Calculated properties

| Compound | Symmetry | System | Method | Remark | Result |
|---|---|---|---|---|---|
| Nb-Mn-Ir-Al compound NbMnIrAl | F$\bar{4}$3m | (110)-oriented surface, 8.6 Å film | HSE06 | doubtful | E$_{vac}$ − E$_{CBM}$ 4.52 eV |
| HfPtNiZn | I-4m2 | Zr substituting for Hf, 1 in 8 | HSE06 | - | substitutional energy 0.06 eV |
| Pd-Au-In compound Pd$_2$AuIn | P4/mmm | neutral gold vacancy, 32-atom cell, from the pure elements | r2SCAN+SOC | doubtful: it includes the strain energy of another functional's geometry | ΔE$_f$ 1.33 eV |
| (100) LaRh$_2$SbAs surface | P4/nmm | 8.8 Å film | LDA | doubtful: it includes the strain energy of another functional's geometry | E$_{surf}$ 1.32 J m-2 |
| La-Ni-Sn compound La$_6$NiSn$_2$ | Fm$\bar{3}$m | (111)-oriented surface, 17.6 Å film | r2SCAN | - | mean nearest-neighbor separation 2.868 Å; extent of the slab's atomic coordinates along the surface normal 14.87 Å; smallest interatomic separation 2.617 Å |
| Fe2Zr3Si4 | C2/m | (010) surface, 3.9 Å film | HISS | doubtful: it includes the strain energy of another functional's geometry | E$_{surf}$ 2.32 J m-2 |
| LuBiO$_4$ (lutetium bismuth oxide) | C2/c | (010)-oriented surface, 5.5 Å film | PBEsol+D3(BJ) | - | E$_{vac}$ − E$_{CBM}$ 5.69 eV |
| Mo₂ReSe₆ | Cm, #8 | isolated sheet, number of layers: 1 | MS-B86bl | - | work function 3.87 eV |
| MgPb$_2$Sn$_2$Se$_5$ (magnesium lead tin selenide) | Imm2 | - | HSE06 | - | unit-cell edge length a 4.195 Å; cell parameter along the b axis 6.037 Å; lattice parameter c 21.27 Å; D$_{calc}$ 6.603 g cm⁻³; mean nearest-neighbor separation 2.905 Å; smallest interatomic separation 2.783 Å |
| BaSi$_2$ (barium silicide) | P4$_3$32 | lead on the silicon site, 1 in 32 | MS-PBEl | doubtful: it includes the strain energy of another functional's geometry | substitutional energy 0.44 eV |
| La$_3$Pt$_4$Ge$_4$ (lanthanum platinum germanide) | Immm | neutral germanium vacancy (3-fold site), 33-atom cell | r2SCAN | - | average outward displacement of the defect's nearest neighbors 0.011 Å; largest displacement magnitude among host-lattice atoms 0.132 Å |
| PbI$_2$ (lead iodide) | P3m1 | sheet, 1 layer | LDA | doubtful: it includes the strain energy of another functional's geometry | E$_{form}$ -0.88 eV per atom |
| Sc-Fe-Ga compound Sc$_4$FeGa$_3$ | P4/mmm | - | LDA | - | electronic density of states near the Fermi level (within about 0.2 eV) 0.417 states/eV per atom |
| Au-Ag compound Au$_3$Ag$_2$ | I4/mmm | - | PET-OMat-S (machine-learned potential) | - | E$_{form}$ -0.06 eV per atom |
| Sc$_4$InGa$_2$N$_7$ (scandium indium gallium nitride) | I4mm | oxygen on the nitrogen site (site 5 of 7), 7.14% O | TASK | - | theoretical widest band gap in the vicinity of the Fermi level 1.398 eV; theoretical electronic gap between occupied and empty levels 0.000 eV |
| In2GaAl3As6 | P3m1 | - | r2SCAN | - | unit-cell edge length a 4.113 Å; lattice parameter c 20.18 Å |
| MoO$_2$Cl$_2$ | - | fluorine on the oxygen site (site 2 of 2) in a sheet, 1 in 8 | r2SCAN | doubtful: the result may have an error that comes from the set-up or the analysis | largest atomic spin magnetic moment 0.241 μ_B |
| YSc$_2$N$_3$ (yttrium scandium nitride) | P4/nmm | - | PBEsol | - | mean atomic volume 12.3 Å³/atom |
| Hf-Ti-Cu-Ga compound HfTi$_2$Cu$_3$Ga$_3$ | Amm2 | - | WC | doubtful: it includes the strain energy of another functional's geometry | mixing enthalpy with respect to P$\bar{6}$2m HfCuGa and P$\bar{6}$2m TiCuGa 4.875 meV atom⁻¹ |
| Pt$_2$SnSi$_2$ (platinum tin silicide) | P6$_3$/mmc | aluminum on the tin site, 1 in 8 | BLYP | doubtful: it includes the strain energy of another functional's geometry | substitutional energy -1.28 eV |
| MgPd5Ag4 | P4/mmm | - | EAM (force field) | doubtful: it relaxed to a cell whose proportions differ from the given one's by over 8% | mean atomic volume 16.5 Å³/atom |
| (110) HfNH surface | F$\bar{4}$3m | 10.4 Å film | PET-OMAD-S+D3(BJ) (machine-learned potential) | - | E$_{surf}$ 2.25 J m-2 |
| Ru6CoCuAl8 | P4/mmm | Fe substituting for Co, 1 in 4 | PBEsol | - | substitutional energy 0.43 eV |
| Sc-Rh-Cu compound Sc$_4$Rh$_3$Cu | P4/mmm | (110)-oriented surface, 6.7 Å film | SevenNet-l3i5 (machine-learned potential) | - | E$_{surf}$ 1.07 J m-2 |
| Sr2GeSe4 | Ama2 | P substituting for Se (3-fold site), 1 in 16 | PBEsol | - | total magnetic moment per cell 1 μ_B; largest atomic spin magnetic moment 0.369 μ_B |
| Ti-Nb compound TiNb | - | (110) film, about 10 Å thick | PBEsol | - | electronic density of states near the Fermi level (within about 0.2 eV) 1.629 states/eV per atom |
| MgAg2SiTe3S | Cm | - | r2SCAN | - | D$_{calc}$ 4.970 g cm⁻³; mean nearest-neighbor separation 2.439 Å; unit-cell edge length a 8.517 Å; cell parameter along the b axis 8.691 Å; lattice parameter c 7.435 Å; conventional unit-cell parameter β 124.0 ° |
| Nb5Si2P | Fmmm | neutral Nb vacancy (4-fold site), 32-atom cell | PBEsol+DMFT | - | largest screened d-shell local moment in the paramagnetic phase 0.076 μ_B; maximum instantaneous local moment of a d shell 1.727 μ_B |
| Ga$_5$AlSb$_6$ (gallium aluminum antimonide) | Pmm2 | lead on the aluminum site, 1 in 4 | r2SCAN | doubtful | substitutional energy 1.30 eV |
| Hg$_3$ZnTe$_4$ (mercury zinc telluride) | I$\bar{4}$2m | (100)-oriented surface, 9.6 Å film | HSE06 | - | E$_{vac}$ − E$_{VBM}$ 5.66 eV |
| Ti-Ir-Au compound Ti$_4$IrAu | P4/mmm | - | AM05 | - | electronic density of states near the Fermi level (within about 0.4 eV) 0.633 states/eV per atom |
| Hf$_2$Se$_3$ (hafnium selenide) | R$\bar{3}$ | - | LDA | doubtful: it includes the strain energy of another functional's geometry | E$_{form}$ -1.30 eV per atom |